First-principles data

compound; case; theory; remark; adsorption energy E_ads (negative = bound) [eV]; ΔE_ads relative to the clean surface (positive = weaker adsorption) [eV]
additional CH3 on Mo(321) already covered with 7.2 CH3/nm²; 1.11 nm² cell; optB88-vdW//rev-vdW-DF2; "the same calculation in rev-vdW-DF2 missed its lab check on clean surfaces; the search may have missed a lower arrangement of the layer"; -2.24; 0.52